First-principles data

| Formula | System | Method | Remark | E_seg (best site, relative to the matching site in bulk NiAl, negative if bound) [eV] |
|---|---|---|---|---|
| substitutional Ru on Al sites at the Σ3 (111)[1-10] STGB in CsCl-structured NiAl | 1.76 solute atoms per nm² | r2SCAN | not checked against measurements | -0.62 |